DFT results

1. HfTiZnIn [P4mm]: r2SCAN elastic modulus c11 177 GPa, elastic modulus c12 64.3 GPa, elastic modulus c13 79.8 GPa, elastic modulus c33 160 GPa, elastic modulus c44 83.8 GPa, elastic modulus c66 48.1 GPa
2. FeSn2V3(PO4)6 [P1]: r2SCAN+U elastic modulus c44 49.7 GPa, elastic modulus c55 51.7 GPa, elastic modulus c66 51.3 GPa, elastic modulus c14 5.9 GPa, elastic modulus c15 -2.1 GPa, elastic modulus c16 -0.8 GPa
3. Dy2Co3Si5 [C2/c]: r2SCAN elastic modulus c46 -4.6 GPa
4. Ba2Pt6InSi [C2/m]: r2SCAN elastic modulus c44 35.9 GPa, elastic modulus c55 27.4 GPa, elastic modulus c66 39.8 GPa, elastic modulus c15 -4.0 GPa, elastic modulus c25 -16.2 GPa, elastic modulus c35 -1.6 GPa
5. tetragonal CrMn₂Rh [P4/mmm]: r2SCAN elastic modulus c11 243 GPa, elastic modulus c12 52.7 GPa, elastic modulus c13 108 GPa, elastic modulus c33 185 GPa, elastic modulus c44 114 GPa, elastic modulus c66 74.6 GPa
6. Ba3Ag2Au4 [C2/m]: r2SCAN elastic modulus c11 68.5 GPa, elastic modulus c12 43.3 GPa, elastic modulus c13 27.8 GPa, elastic modulus c22 86.7 GPa, elastic modulus c23 43.0 GPa, elastic modulus c33 70.2 GPa
7. Y6Si2BiTe3 [C2/m]: r2SCAN+rVV10 elastic modulus c46 -7.7 GPa
8. triclinic ZnGa₇Al₄ [P1̄]: r2SCAN elastic modulus c44 9.8 GPa, elastic modulus c55 9.0 GPa, elastic modulus c66 13.0 GPa, elastic modulus c14 0.4 GPa, elastic modulus c15 1.3 GPa, elastic modulus c16 -0.6 GPa
9. tetragonal CaScIn₂ [P4/mmm]: r2SCAN elastic modulus c11 96.5 GPa, elastic modulus c12 15.8 GPa, elastic modulus c13 42.0 GPa, elastic modulus c33 92.5 GPa, elastic modulus c44 45.4 GPa, elastic modulus c66 41.2 GPa
10. orthorhombic Ni₅GaAl₂ [Cmmm]: r2SCAN elastic modulus c11 236 GPa, elastic modulus c12 163 GPa, elastic modulus c13 166 GPa, elastic modulus c22 277 GPa, elastic modulus c23 125 GPa, elastic modulus c33 281 GPa
11. LaRuZn11 [C2/m]: r2SCAN elastic modulus c44 77.4 GPa, elastic modulus c55 41.7 GPa, elastic modulus c66 32.5 GPa, elastic modulus c15 -0.3 GPa, elastic modulus c25 -1.8 GPa, elastic modulus c35 7.4 GPa
12. hexagonal lithium arsenide (Li₃As) [P6₃/mmc]: r2SCAN elastic modulus c11 93.5 GPa, elastic modulus c12 19.1 GPa, elastic modulus c13 2.6 GPa, elastic modulus c33 96.5 GPa, elastic modulus c44 22.9 GPa
13. monoclinic LaRh₂Bi₂ [P2₁/m]: r2SCAN (remark: elastically unstable) elastic modulus c46 -8.0 GPa
14. orthorhombic Cs₂AgTaS₄ [Fddd]: r2SCAN+rVV10 elastic modulus c44 3.7 GPa, elastic modulus c55 3.5 GPa, elastic modulus c66 12.5 GPa
15. monoclinic La₃Ge₂Si₂ [C2/m]: r2SCAN elastic modulus c11 147 GPa, elastic modulus c12 27.1 GPa, elastic modulus c13 36.9 GPa, elastic modulus c22 120 GPa, elastic modulus c23 56.7 GPa, elastic modulus c33 131 GPa
16. rhombohedral Sc₄Pt₃Sn [R3̄m]: r2SCAN elastic modulus c11 171 GPa, elastic modulus c12 122 GPa, elastic modulus c13 91.4 GPa, elastic modulus c33 188 GPa, elastic modulus c44 28.6 GPa, elastic modulus c14 3.1 GPa